compound & space group & system & functional & remark & result \\
\hline
ordered MoS0.25Te1.75 & Pm & - & rev-vdW-DF2 & - & d_min(Te–first shell) 2.719 Å; maximum first-shell Te–neighbour separation r_max 2.755 Å \\
Ge3Sc2Se3Te3 & C2/m & - & DFT-PBE & - & d_min(Te–first shell) 2.855 Å; maximum first-shell Te–neighbour separation r_max 3.039 Å \\
Te & C2/m & - & DFT-PBEsol & - & d_min(Te–first shell) 3.092 Å; maximum first-shell Te–neighbour separation r_max 3.246 Å \\
HfPtS2Te2 & - & sheet & DFT-PBEsol & doubtful & d_min(Te–first shell) 2.641 Å \\
MoTe2 & P21/m & - & r²SCAN+D3(BJ) & - & d_min(Te–first shell) 2.696 Å; maximum first-shell Te–neighbour separation r_max 2.822 Å \\
In3Ga5TeSe7 & Cm & - & PBE+D3(BJ) & - & d_min(Te–first shell) 2.635 Å; maximum first-shell Te–neighbour separation r_max 2.791 Å \\
BiNbTe4 & P21/m & - & r²SCAN+D3(BJ) & - & d_min(Te–first shell) 2.764 Å; maximum first-shell Te–neighbour separation r_max 3.799 Å \\
Pb3Se2Te & C2/c & - & DFT-PBE & - & d_min(Te–first shell) 3.218 Å; maximum first-shell Te–neighbour separation r_max 3.269 Å \\
SnGe4Te5 & Cm & - & DFT-PBEsol & - & d_min(Te–first shell) 2.834 Å; maximum first-shell Te–neighbour separation r_max 3.235 Å \\